Computed values

Formula	Case	Method	Remark	ΔWF upon coating [eV]
adsorbate-free Nb(110) surface	ordered monolayer of the thiol C10H5F17S (R-SH → RS* + ½ H2, R = 1H,1H,2H,2H-perfluorodecyl), packing density 3.72 molecules/nm², 2 per supercell	BEEF-vdW on rev-vdW-DF2 geometries	this kind of calculation missed its lab check; such changes were mostly too negative	0.28